When neutral V<sub>C</sub> (site 2 of 3) in ordered Zr<sub>0.4</sub>Ti<sub>0.6</sub>C (R-3m) (40-atom cell) is calculated with r2SCAN meta-GGA, the DOS near E<sub>F</sub> (about ±0.4 eV) is 0.186 states/eV per atom.
We ran DFT (PBEsol) on Ti<sub>3</sub>CN<sub>2</sub> (P4/nmm) and found that its second-order elastic constant C<sub>33</sub> is 606.9 GPa, its second-order elastic constant C<sub>44</sub> is 184.4 GPa, its Voigt-Reuss-Hill Poisson ratio ν<sub>VRH</sub> is 0.214, its v<sub>L</sub> (polycrystal) is 10.26 km s⁻¹, its isotropic aggregate V<sub>S</sub> is 6.189 km s⁻¹ and its Debye characteristic temperature from elastic data is 962.4 K.
When the (100) surface plane of HfNiGe<sub>2</sub> (P4/nmm) (9.5 Å film) is calculated with HSE06 hybrid DFT, the workfunction is 4.34 eV.
When ordered Sc<sub>0.5</sub>Ga<sub>0.5</sub>N (R-3m) is calculated with r2SCAN meta-GGA, the unit-cell parameter a is 3.119 Å and the lattice constant c is 14.87 Å.
We ran r2SCAN+SOC on Sr<sub>2</sub>AsCl (R-3m) (remark: doubtful: it includes the strain energy of another functional's geometry) and found that its E<sub>form</sub> is -1.97 eV atom⁻¹.
When ZnHg3SSeTe2 (Fmm2) is calculated with r2SCAN meta-GGA, the mass per unit volume is 7.218 g/cc, the mean distance to the closest neighbouring atom is 2.573 Å, the unit-cell parameter a is 8.765 Å, the cell length b is 8.846 Å, the lattice constant c is 24.53 Å and the average distance from Zn to its 4 nearest neighbors is 2.532 Å.
When SrZnBiF (P4/nmm) is calculated with DFT (PBEsol), the calculated band gap is 0.00 eV.
When a sheet of LiH<sub>2</sub>N (C2/c) (3 layers) is calculated with rVV10, the electron band mass is 0.55 m₀.
When Ge substituting for Al in CaCu2Al2 (I4/mmm) (1 in 10) is calculated with r2SCAN meta-GGA, the DOS near E<sub>F</sub> (about ±0.4 eV) is 0.436 states/eV per atom.
When the (11-20) surface plane of Rb<sub>2</sub>LiRhH<sub>6</sub> (P-3m1) (5.9 Å film) is calculated with DFT (PBEsol), the E<sub>vac</sub> − E<sub>CBM</sub> is 1.33 eV.
When a sheet of UO2F2 is calculated with HSE06 hybrid DFT, the IP is 10.28 eV.
When W substituting for Cr in CrPO5 (Cc) (1 in 4) is calculated with WC (remark: doubtful: it includes the strain energy of another functional's geometry), the energy of substitution is -1.73 eV.